First-principles data

YCo2Al8 in Pbam | r²SCAN | Co–Al nearest-neighbor distance: 2.31 Å | Y–Al nearest-neighbor distance: 3.09 Å
Rb2SiH4 in P2_1/m | r²SCAN | E above hull: 58 meV atom⁻¹ | atomization energy per atom: 2.40 eV/atom | density ρ: 2.19 g/cm³
La2Pd4Al3Sn in P-4m2 | r²SCAN | Pd–Al nearest-neighbor distance: 2.49 Å | Pd–Sn nearest-neighbor distance: 2.66 Å | La–Pd nearest-neighbor distance: 3.34 Å
Ti2MnCo3 in P-3m1 | r²SCAN | average volume per atom: 12.8 Å^3/atom
KBaI2Br in Cmcm | r2SCAN+rVV10 | electron density-of-states effective mass: 0.82 m_e | N_c at 300 K: 1.8e+19 per cm³ | energy offset of the second conduction band from the first: 0.11 eV | effective mass of holes: 2.5 m_e | density-of-states mass m_d* for holes: 2.1 m_e | valence band effective density of states N_v at 300 K: 7.8e+19 per cm³
Ca2Ni2Zn in C2/c | r²SCAN | first-neighbor distance r(Ni–Ni): 2.44 Å | Ni–Zn nearest-neighbor distance: 2.47 Å | Ca–Ni nearest-neighbor distance: 2.92 Å
Hf3VZn8 in R3m | r²SCAN (remark: metallic, and in good metals electrons carry most of the heat) | B/G: 1.63 | P-wave velocity V_P: 4.76 km s⁻¹ | S-wave velocity V_S: 2.76 km s⁻¹ | v_m: 3.07 km s⁻¹ | Debye temp.: 365 K | κ_min: 0.92 W/(m·K)
Fe3Ni2 in P4/mmm | r²SCAN | Re ε_r at 633 nm wavelength: -3.9 | imaginary permittivity ε″ at 633 nm: 29
La2MnIr3 in R-3m | r²SCAN | bare plasma frequency ω_pl: 2.94 eV | Fermi velocity v_F (rms): 3.14 ×10⁵ m/s | resistivity–mean free path product (ρλ): 19.7 ×10⁻¹⁶ Ω m² | minimum plasma frequency: 2.80 eV | ω_p,max: 3.20 eV | product of bulk resistivity and mean free path (ρ_0λ) along the optimal axis: 17.9 ×10⁻¹⁶ Ω m²
K3Mo4O13F·3H2O in P-1 | r2SCAN shifted to the HSE06 gap | long-wavelength index of refraction: 1.88 | electronic contribution to the dielectric constant: 3.54 | n at 589 nm: 1.93 | birefringence Δn at long wavelengths: 0.041 | birefringence at 589 nm: 0.046 | V-number: 25
Pb2ScPaO6 in C2/m | r²SCAN | electron eff. mass (4° off the (100) normal): 0.25 m_e | electron mass parallel to the b-axis: 0.41 m_e | electron effective mass at 4° from the c axis: 0.71 m_e
Mg5Ni3O8 in R-3m | r2SCAN+U | electron density-of-states effective mass: 11 m_e | N_c at 300 K: 9.4e+20 per cm³ | separation between the lowest conduction band and the next one of the same spin: 0.03 eV | effective mass of holes: 3.5 m_e | density-of-states mass m_d* for holes: 6.8 m_e | valence band effective density of states N_v at 300 K: 4.4e+20 per cm³
GaVMoO6 in P4_2nm | r2SCAN+U | elastic stiffness constant C11: 331 GPa | elastic stiffness constant C12: 207 GPa | elastic stiffness constant C13: 178 GPa | elastic stiffness constant C33: 426 GPa | elastic stiffness constant C44: 133 GPa | elastic stiffness constant C66: 214 GPa
CaPdPt3B in P6/mmm | r²SCAN | formation enthalpy: -0.72 eV/atom
La2PdAu3Si4 in P-4m2 | r²SCAN | interband ε_2 at 0.5 eV: 49 | interband ε_2 at 0.75 eV: 28 | interband ε_2 at 1 eV: 24 | interband ε_2 at 1.25 eV: 20 | interband ε_2 at 1.5 eV: 15 | interband ε_2 at 2 eV: 19
La4InSnO in Cmcm, 119Sn Mössbauer spectrum | r²SCAN | isomeric shift of Sn referred to CaSnO3 or SnO2: 1.83 mm/s | tin quadrupole splitting Δ: 0.45 mm/s | electric field gradient V_zz at Sn: 4.73 ×10²¹ V/m² | Sn-site field-gradient asymmetry parameter: 0.98